compound; case; method; remark; result
InGaZnO₄ with an amorphous structure; "Ga atom (bonded to 4 O; 3.88 Å from the defect) at interstitial H (charge -1; as a hydroxyl; nearest metals In at 2.5 Å, In at 2.5 Å, In at 2.6 Å, Zn at 2.9 Å and Ga at 3.1 Å)"; DFT-r2SCAN; "such values missed their lab check; a learned potential made the glass; metals trap two of the electrons, and in HSE06 such forms are almost never as stable as charge +1; includes a lasting rearrangement of the glass"; "⁷¹Ga quadrupole coupling C_Q (eQV_zz/h) 12.0 MHz; η (EFG) 0.22"
Ga₂O₃ with an amorphous structure; "Ga atom (neighbours O at 1.90, 1.90, 1.92 and 1.98 Å; H at 1.67 Å; nearest metal Ga at 2.74 Å; 1.67 Å from the defect) at an O vacancy holding two H (charge 0; as two H on metals; the missing O was bonded to 4 Ga; nearest metals Ga at 1.8 Å, Ga at 2.1 Å, Ga at 2.2 Å, Ga at 2.3 Å and Ga at 3.2 Å)"; LAK on r²SCAN geometries; "such values missed their lab check; a learned potential made the glass"; "⁷¹Ga quadrupole coupling C_Q (eQV_zz/h) 12.2 MHz; η (EFG) 0.51"
amorphous indium-gallium oxide (1:5 In:Ga); "Ga atom (bonded to 4 O; 3.54 Å from the defect) at an O vacancy holding two H (charge +2; as one H on metal and a hydroxyl; the missing O was bonded to 3 Ga; nearest metals Ga at 2.0 Å, Ga at 2.2 Å, Ga at 2.6 Å, Ga at 3.2 Å and Ga at 3.4 Å)"; LAK on r²SCAN geometries; "such values missed their lab check; a learned potential made the glass"; ⁷¹Ga quadrupole coupling C_Q (eQV_zz/h) 14.1 MHz
amorphous In-Ga-Zn oxide (In:Ga:Zn = 2:2:1); "Ga atom (bonded to 4 O; 2.59 Å from the defect) at interstitial H (charge +1; as a hydroxyl; nearest metals Ga at 2.3 Å, Ga at 2.4 Å, Ga at 2.6 Å, Zn at 2.7 Å and In at 2.7 Å)"; LAK on r²SCAN geometries; "such values missed their lab check; a learned potential made the glass"; ⁷¹Ga quadrupole coupling C_Q (eQV_zz/h) -15.0 MHz
amorphous mixed oxide of indium, gallium and zinc in the atomic proportions 1:3:2; "Ga atom (neighbours O at 1.87, 1.88 and 1.89 Å; H at 1.56 Å; nearest metal Ga at 2.97 Å; 1.56 Å from the defect) at an O vacancy holding one H (charge +1; as H on metal; the missing O was bonded to 1 In, 1 Ga and 2 Zn; nearest metals Ga at 1.7 Å, Zn at 2.1 Å, Zn at 2.3 Å, In at 2.8 Å and Ga at 3.5 Å)"; LAK on r²SCAN geometries; "such values missed their lab check; a learned potential made the glass"; "⁷¹Ga quadrupole coupling C_Q (eQV_zz/h) 17.7 MHz; η (EFG) 0.84"